Calculated properties

* Cd3In [#221], (001)-plane biaxial strain: +2.4%: r2SCAN density of states within about 0.2 eV of the Fermi level 0.341 states/eV per atom, mean Fermi velocity 14.14 10⁵ m/s, mean in-plane stress, positive in tension 1.981 GPa
* HfTiVSe6 [#8], +3% [010] uniaxial strain: rev-vdW-DF2 theoretical band gap 0.00 eV
* La4RhCu3 [#25]: PET-MAD-S 1.6 (machine-learned potential) (remark: without LO-TO splitting) top optical phonon 159 cm⁻¹
* ordered Cs0.5Rb0.5Ag3Te2 [#12]: PBEsol volume 35.6 Å³ per atom
* PdPt2SbTe [P21/m]: PBEsol (remark: doubtful: the cells may differ in a second way, such as a distortion that only some of them made, so their differences needn't come from the stated change) density of states within about 0.2 eV of the Fermi level 0.435 states/eV per atom
* Pu2Rh2In [#127]: PET-OMat-S (machine-learned potential) shear modulus (Hill average) 27.64 GPa, Young's modulus (Hill average) 75.83 GPa, elastic constant C11 136.3 GPa, elastic constant C12 84.24 GPa, elastic constant C13 83.92 GPa, elastic constant C33 113.6 GPa
* NbPtIn [#189]: LDA theoretical band gap 0.00 eV
* Pb4CdS2Se3 [#160]: PET-MAD-S 1.6 (machine-learned potential) volume 27.0 Å³ per atom